Ba4Bi2O (I4mm) | r²SCAN+rVV10 | V/N 37.1 A^3/atom
Sc2MoAl3 (R-3m) | DFT (r2SCAN) | V/N 18.1 A^3/atom